Simulation summary

PET-OMat-S (machine-learned potential) gives Ta5W [P4/mmm] a formation energy of -0.03 eV/atom.

r2SCAN meta-GGA gives orthorhombic Ta2NbWAg2 [Cmmm] a density of states within about 0.2 eV of the Fermi level of 0.569 states/eV per atom, a Drude plasma energy (mean over directions) of 3.517 eV and a resistivity times mean free path, ρλ (mean over directions) of 16.28 10⁻¹⁶ Ω m².